PET-MAD-S 1.6 (machine-learned potential) predicts that a neutral Te-on-Se antisite (site 2 of 2) in Hf3Se2Te4 (space group P3m1) (36-atom cell, from the pure elements) (remark: doubtful: it includes the strain energy of another functional's geometry) has an E_f of 0.9 eV. r2SCAN-L gives Y2IrSi2 (space group C2/m) (remark: doubtful: the average over energy may be far from the value at the Fermi level itself, and can even change the other way) a near-Fermi-level density of states (DOS, window half-width ≈ 0.4 eV) of 0.589 states/eV per atom. r2SCAN+D3(BJ)+SOC predicts that Pt8Sn (110) (space group I4/mmm) (11.8 Å film) (remark: doubtful: it includes the strain energy of another functional's geometry) has a surface energy per unit area of 2.6 J m-2. r2SCAN+rVV10 predicts that Ni-site In in L12 trinickel silicide (1 in 24) has an energy of substitution of 2.0 eV. r2SCAN+D4 predicts that a neutral vacancy on the P sublattice in Al7P2As5 (space group Imm2) (28-atom cell) has a total spin moment ms of the cell of 1 μB and a maximum local spin moment of 0.103 μB. r2SCAN+SOC predicts that HfTi2Zn3 (110) (space group P4/mmm) (8.9 Å film) (remark: doubtful: it includes the strain energy of another functional's geometry) has a surface energy per unit area of 2.0 J m-2. GGA-PBEsol gives CoNi2Zn (space group R-3m) a bulk modulus B of 198 GPa. AM05 predicts that a neutral vacancy on the C sublattice (site 3 of 4) in ZrSi2C3 (space group Pmm2) (48-atom cell, from the pure elements) (remark: doubtful: it includes the strain energy of another functional's geometry) has an E_f of -0.3 eV.